Computed values

compound  system  functional  remark  axial hyperfine parameter b of ⁹¹Zr (defined by A∥ = a + 2b) [MHz]
m-ZrO2  N at an interstitial site, charge 0, spin 1/2, about C1 symmetry, nucleus: Zr with 7 O at 2.08 to 2.32 Å and 1 N at 2.22 Å, 2.22 Å from the atom with the most spin  HSE06  this charge is never the stable one; the isotropic part lacks core polarization  -0.20